First-principles data

We ran ωB97M-V/SMD//B3LYP-D4 with no outer waters and a literature proton hydration energy on the electrode reaction [Co(OH)₂(H₂O)₄]⁺ + e⁻ = [Co(OH)₂(H₂O)₄] in aqueous solution (remark: this method missed its lab check; the method's mean absolute error on like measurements is 0.49 V) and found that its standard reduction potential E° versus the standard hydrogen electrode is 1.25 V. When the aqueous half-reaction [MoO(OH)(H2O)4]²⁺ + H⁺ + e⁻ ⇌ [MoO(H2O)5]²⁺ is calculated with ωB97M-V/SMD//B3LYP-D4 with no outer waters (remark: this method missed its lab check; the method's mean absolute error on like measurements is 0.49 V), the standard reduction potential E° versus the standard hydrogen electrode is 0.45 V. We ran r2SCAN-D4/SMD//B3LYP-D4 with no outer waters and a literature proton hydration energy on the aqueous half-reaction [Cu(C3H5NO2S)(H2O)3] + e⁻ ⇌ [Cu(C3H5NO2S)(H2O)]⁻ + 2 H2O (ligand, in any protonation state: L-cysteinate) (remark: the same calculation in ωB97M-V/SMD missed its lab check; the method's mean absolute error on like measurements is 0.26 V) and found that its standard reduction potential E° versus the standard hydrogen electrode is -0.36 V. We ran LC-ωPBE-D3(BJ)/SMD//B3LYP-D4 with no outer waters on the cathodic reaction of [TeO(OH)₅]⁻ with 2 H⁺ and 2 e⁻ to give [TeO₂(OH)]⁻ and 3 H₂O in aqueous media (remark: the same calculation in ωB97M-V/SMD missed its lab check; the method's mean absolute error on like measurements is 0.44 V) and found that its standard reduction potential E° versus the standard hydrogen electrode is 0.99 V. When the aqueous half-reaction [IrCl4(H2O)2] + e⁻ ⇌ [IrCl4(H2O)2]⁻ is calculated with r2SCAN-D4/SMD//B3LYP-D4 with 12 explicit outer waters (remark: the method's mean absolute error on like measurements is 0.30 V), the standard reduction potential E° versus the standard hydrogen electrode is 0.89 V. When the aqueous half-reaction [MoOF2(OH)(H2O)2] + H⁺ + e⁻ ⇌ [MoF2(OH)2(H2O)2] is calculated with LC-ωPBE-D3(BJ)/SMD//B3LYP-D4 with no outer waters (remark: the same calculation in ωB97M-V/SMD missed its lab check; the method's mean absolute error on like measurements is 0.44 V; a structure keeps a stray imaginary mode), the standard reduction potential E° versus the standard hydrogen electrode is -0.07 V. We ran ωB97M-V/SMD//B3LYP-D4 with no outer waters on the aqueous half-reaction [Cu(OH)4]⁻ + H⁺ + e⁻ ⇌ [Cu(OH)3(H2O)]⁻ (remark: this method missed its lab check; the method's mean absolute error on like measurements is 0.49 V) and found that its standard reduction potential E° versus the standard hydrogen electrode is 1.65 V. We ran PBE0-D3(BJ)/SMD//B3LYP-D4 with 12 explicit outer waters on the electrode reaction [Fe(C₃H₂O₄)(H₂O)₄]⁺ + e⁻ = [Fe(C₃H₂O₄)(H₂O)₄] in aqueous solution (ligand, in any protonation state: malonate) (remark: the method's mean absolute error on like measurements is 0.19 V) and found that its standard reduction potential E° versus the standard hydrogen electrode is 0.47 V. We ran ωB97M-V/C-PCM//B3LYP-D4 with no outer waters and a literature proton hydration energy on the aqueous half-reaction [Fe(C6H4O2)(H2O)4]⁺ + e⁻ ⇌ [Fe(C6H4O2)(H2O)4] (ligand, in any protonation state: catecholate) (remark: the same calculation in ωB97M-V/SMD missed its lab check; a ligand is largely a radical, so the oxidation state is only formal) and found that its standard reduction potential E° versus the standard hydrogen electrode is 0.16 V. We ran r2SCAN-D4/SMD//B3LYP-D4 with 12 explicit outer waters on the one-electron reduction of [Ti(OH)₃(H₂O)₃]⁺ to [Ti(OH)₂(H₂O)₄]⁺ with uptake of one H⁺ in water (remark: the method's mean absolute error on like measurements is 0.30 V) and found that its standard reduction potential E° versus the standard hydrogen electrode is -0.60 V. When the aqueous half-reaction [RuF6]²⁻ + e⁻ ⇌ [RuF6]³⁻ is calculated with LC-ωPBE-D3(BJ)/SMD//B3LYP-D4 with no outer waters and a literature proton hydration energy (remark: the same calculation in ωB97M-V/SMD missed its lab check; the method's mean absolute error on like measurements is 0.44 V), the standard reduction potential E° versus the standard hydrogen electrode is -0.43 V. When the aqueous half-reaction [Ru(NH3)(H2O)5]⁴⁺ + e⁻ ⇌ [Ru(NH3)(H2O)5]³⁺ is calculated with ωB97M-V/SMD//B3LYP-D4 with no outer waters and a literature proton hydration energy (remark: this method missed its lab check; the method's mean absolute error on like measurements is 0.49 V), the standard reduction potential E° versus the standard hydrogen electrode is 3.20 V. We ran PBE0-D3(BJ)/SMD//B3LYP-D4 with 12 explicit outer waters on the aqueous half-reaction [Pt(OH)3(H2O)3]⁺ + 2 H⁺ + 2 e⁻ ⇌ [Pt(OH)(H2O)3]⁺ + 2 H2O (remark: the method's mean absolute error on like measurements is 0.19 V) and found that its standard reduction potential E° versus the standard hydrogen electrode is 0.94 V. We ran PBE0-D3(BJ)/SMD//B3LYP-D4 with no outer waters and a literature proton hydration energy on the aqueous half-reaction [Au(C2O4)(H2O)2]⁺ + 2 e⁻ ⇌ [Au(C2O4)(H2O)]⁻ + H2O (ligand, in any protonation state: oxalate) (remark: the same calculation in ωB97M-V/SMD missed its lab check; the method's mean absolute error on like measurements is 0.38 V) and found that its standard reduction potential E° versus the standard hydrogen electrode is 1.33 V. We ran r2SCAN-D4/SMD//B3LYP-D4 with no outer waters and a literature proton hydration energy on the aqueous half-reaction [Fe(OH)(H2O)5]²⁺ + e⁻ ⇌ [Fe(OH)(H2O)5]⁺ (remark: the same calculation in ωB97M-V/SMD missed its lab check; the method's mean absolute error on like measurements is 0.26 V) and found that its standard reduction potential E° versus the standard hydrogen electrode is 0.27 V. We ran r2SCAN-D4/SMD//B3LYP-D4 with 12 explicit outer waters on the aqueous half-reaction [VO3Cl]²⁻ + H2O + H⁺ + e⁻ ⇌ [VOCl(OH)3]²⁻ (remark: the method's mean absolute error on like measurements is 0.30 V) and found that its standard reduction potential E° versus the standard hydrogen electrode is -0.05 V. We ran PBE0-D3(BJ)/SMD//B3LYP-D4 with 12 explicit outer waters on the aqueous half-reaction [Ru(H2PO4)(H2O)5]²⁺ + e⁻ ⇌ [Ru(H2PO4)(H2O)5]⁺ (ligand, in any protonation state: phosphate) (remark: the method's mean absolute error on like measurements is 0.19 V) and found that its standard reduction potential E° versus the standard hydrogen electrode is -0.10 V. We ran PBE0-D3(BJ)/SMD//B3LYP-D4 with no outer waters and a literature proton hydration energy on the aqueous half-reaction [MnCl4(H2O)2]⁻ + e⁻ ⇌ [MnCl4]²⁻ + 2 H2O (remark: the same calculation in ωB97M-V/SMD missed its lab check; the method's mean absolute error on like measurements is 0.38 V) and found that its standard reduction potential E° versus the standard hydrogen electrode is 1.30 V. We ran PBE0-D3(BJ)/SMD//B3LYP-D4 with no outer waters and a literature proton hydration energy on the electrode reaction [Ni(OH)₂(H₂O)₄]⁺ + e⁻ = [Ni(OH)₂(H₂O)₄] in aqueous solution (remark: the same calculation in ωB97M-V/SMD missed its lab check; the method's mean absolute error on like measurements is 0.38 V) and found that its standard reduction potential E° versus the standard hydrogen electrode is 1.36 V. When the aqueous half-reaction [Cu(C5H7NO4)(H2O)3] + e⁻ ⇌ [Cu(C5H7NO4)(H2O)]⁻ + 2 H2O (ligand, in any protonation state: L-glutamate) is calculated with PBE0-D3(BJ)/SMD//B3LYP-D4 with no outer waters and a literature proton hydration energy (remark: the same calculation in ωB97M-V/SMD missed its lab check; the method's mean absolute error on like measurements is 0.38 V), the standard reduction potential E° versus the standard hydrogen electrode is -0.06 V. When the aqueous half-reaction [Cu(CH3O3S)(H2O)5]⁺ + e⁻ ⇌ [Cu(CH3O3S)(H2O)3] + 2 H2O (ligand, in any protonation state: methanesulfonate) is calculated with ωB97M-V/SMD//B3LYP-D4 with 12 explicit outer waters (remark: the method's mean absolute error on like measurements is 0.19 V), the standard reduction potential E° versus the standard hydrogen electrode is 0.07 V. When the aqueous half-reaction [Cu(C2H3N)(H2O)4]²⁺ + e⁻ ⇌ [Cu(C2H3N)(H2O)3]⁺ + H2O (ligand, in any protonation state: acetonitrile) is calculated with r2SCAN-D4/SMD//B3LYP-D4 with 12 explicit outer waters (remark: the method's mean absolute error on like measurements is 0.30 V), the standard reduction potential E° versus the standard hydrogen electrode is 0.37 V. When the aqueous half-reaction [RuO2F3(H2O)]⁻ + 2 H⁺ + 2 e⁻ ⇌ [RuF3(OH)2(H2O)]⁻ is calculated with ωB97M-V/C-PCM//B3LYP-D4 with no outer waters (remark: the same calculation in ωB97M-V/SMD missed its lab check), the standard reduction potential E° versus the standard hydrogen electrode is 1.39 V. When the aqueous half-reaction [Cu(C3H2O4)2(H2O)]²⁻ + e⁻ ⇌ [Cu(C3H2O4)2(H2O)]³⁻ (ligand, in any protonation state: malonate) is calculated with PBE0-D3(BJ)/SMD//B3LYP-D4 with 12 explicit outer waters (remark: the method's mean absolute error on like measurements is 0.19 V), the standard reduction potential E° versus the standard hydrogen electrode is -0.33 V. We ran PBE0-D3(BJ)/SMD//B3LYP-D4 with no outer waters on the aqueous half-reaction [MoO2Cl(OH)2]²⁻ + H2O + H⁺ + e⁻ ⇌ [MoCl(OH)5]²⁻ (remark: the same calculation in ωB97M-V/SMD missed its lab check; the method's mean absolute error on like measurements is 0.38 V) and found that its standard reduction potential E° versus the standard hydrogen electrode is -0.38 V. We ran PBE0-D3(BJ)/SMD//B3LYP-D4 with no outer waters on the cathodic reaction of [Sb(OH)₆]⁻ with 2 H⁺ and 2 e⁻ to give [Sb(OH)₄]⁻ and 2 H₂O in aqueous media (remark: the same calculation in ωB97M-V/SMD missed its lab check; the method's mean absolute error on like measurements is 0.38 V) and found that its standard reduction potential E° versus the standard hydrogen electrode is 0.39 V. We ran r2SCAN-D4/SMD//B3LYP-D4 with no outer waters and a literature proton hydration energy on the aqueous half-reaction [RuF(OH)(H2O)4]²⁺ + e⁻ ⇌ [RuF(OH)(H2O)4]⁺ (remark: the same calculation in ωB97M-V/SMD missed its lab check; the method's mean absolute error on like measurements is 0.26 V) and found that its standard reduction potential E° versus the standard hydrogen electrode is 0.96 V. When the aqueous half-reaction [Sn(C2O4)(OH)2(H2O)2] + 2 e⁻ ⇌ [Sn(C2O4)(OH)2]²⁻ + 2 H2O (ligand, in any protonation state: oxalate) is calculated with DLPNO-CCSD(T)/CBS//B3LYP-D4 plus ωB97M-V/SMD solvation with no outer waters and a literature proton hydration energy (remark: the same calculation in ωB97M-V/SMD missed its lab check; the method's mean absolute error on like measurements is 0.29 V), the standard reduction potential E° versus the standard hydrogen electrode is -0.22 V. When the aqueous half-reaction [Fe(CN)4(H2O)2]⁻ + e⁻ ⇌ [Fe(CN)4(H2O)2]²⁻ (ligand, in any protonation state: cyanide) is calculated with ωB97M-V/SMD//B3LYP-D4 with no outer waters and a literature proton hydration energy (remark: this method missed its lab check; the method's mean absolute error on like measurements is 0.49 V; a species may have a lower form), the standard reduction potential E° versus the standard hydrogen electrode is 0.45 V. When the aqueous half-reaction [RuF(OH)(H2O)4]²⁺ + H⁺ + e⁻ ⇌ [RuF(H2O)5]²⁺ is calculated with LC-ωPBE-D3(BJ)/SMD//B3LYP-D4 with no outer waters (remark: the same calculation in ωB97M-V/SMD missed its lab check; the method's mean absolute error on like measurements is 0.44 V), the standard reduction potential E° versus the standard hydrogen electrode is 1.51 V. When the aqueous half-reaction [SeO3(OH)]⁻ + 2 H⁺ + 2 e⁻ ⇌ [SeO2(OH)]⁻ + H2O is calculated with r2SCAN-D4/SMD//B3LYP-D4 with 12 explicit outer waters (remark: the method's mean absolute error on like measurements is 0.30 V), the standard reduction potential E° versus the standard hydrogen electrode is 0.81 V. When the aqueous half-reaction [Fe(C2H3O2)(H2O)5]²⁺ + e⁻ ⇌ [Fe(C2H3O2)(H2O)5]⁺ (ligand, in any protonation state: acetate) is calculated with r2SCAN-D4/SMD//B3LYP-D4 with no outer waters and a literature proton hydration energy (remark: the same calculation in ωB97M-V/SMD missed its lab check; the method's mean absolute error on like measurements is 0.26 V), the standard reduction potential E° versus the standard hydrogen electrode is 0.62 V.